DFT results

Al4TeSeS2 (P3m1), neutral aluminum vacancy defect (Vac_Al) (site 4 of 4), 32-site supercell by HSE06 → calculated gap between filled and empty levels 0.000 eV
hexagonal graphite (C), neutral hydrogen interstitial defect (H_i), 36-site supercell by PBE0 → calculated gap between filled and empty levels 0.000 eV, net spin moment of the cell 1 μB, largest spin moment on one atom 0.090 μB
In3Ga2AlSb6 (P3m1), Mg substituting for In (site 3 of 3), 1 in 9 by r2SCAN → calculated gap between filled and empty levels 0.000 eV
In7GaAsSb7 (P1), tellurium substitutional on antimony (Te_Sb) (site 2 of 7), site fraction 1/14 by LDA → calculated gap between filled and empty levels 0.000 eV